First-principles data

HISS gives substitutional N at the O site in a-InGaZnO with In:Ga:Zn = 1:3:2 (O site originally coordinated by Ga (1.84 Å), Zn (1.88 Å) and In (2.22 Å)) (remark: a learned potential made the glass; not checked against measurements, and a related check on crystals missed; one site in one model) a reaction energy of filling the O vacancy (negative if favourable) (from ½N2, charge 0 when empty and -1 when filled, Fermi level at the conduction band minimum) of -1.23 eV and a reaction energy of filling the O vacancy (negative if favourable) (from ½N2, charge +2 when empty and -1 when filled, Fermi level at the conduction band minimum) of -2.68 eV.
DD-PBE0 predicts that substitutional N at the O site in a-InGaZnO with In:Ga:Zn = 2:3:1 (O site originally coordinated by Ga (1.83 Å) and two In (2.01 and 2.33 Å)) (remark: a learned potential made the glass; not checked against measurements, and a related check on crystals missed; one site in one model) has a reaction energy of filling the O vacancy (negative if favourable) (from ½N2, charge 0 when empty and -1 when filled, Fermi level at the conduction band minimum) of 0.42 eV and a reaction energy of filling the O vacancy (negative if favourable) (from ½N2, charge +2 when empty and -1 when filled, Fermi level at the conduction band minimum) of -2.32 eV.
DD-PBE0 gives the F-for-O substitution in amorphous In-Zn oxide with 1 In to every 1 Zn (O position, pre-defect bond distances (Å): 1.95 (Zn), 2.07 (In), 2.08 (Zn), 2.14 (In)) (remark: a learned potential made the glass; not checked against measurements; one site in one model) a reaction energy of filling the O vacancy (negative if favourable) (from ½F2, charge 0 when empty and +1 when filled, Fermi level at the conduction band minimum) of -4.12 eV and a reaction energy of filling the O vacancy (negative if favourable) (from ½F2, charge +2 when empty and +1 when filled, Fermi level at the conduction band minimum) of -4.84 eV.
HSE06 predicts that F on O's site in amorphous InGaZnO4 (cooled at 3 K/ps) (at an O site originally bonded to Ga at 1.85 Å, Zn at 2.03 Å, Zn at 2.07 Å, Zn at 2.09 Å) (remark: a learned potential made the glass; not checked against measurements; one site in one model) has a reaction energy of filling the O vacancy (negative if favourable) (from ½F2, charge 0 when empty and +1 when filled, Fermi level at the conduction band minimum) of -4.73 eV and a reaction energy of filling the O vacancy (negative if favourable) (from ½F2, charge +2 when empty and +1 when filled, Fermi level at the conduction band minimum) of -4.35 eV.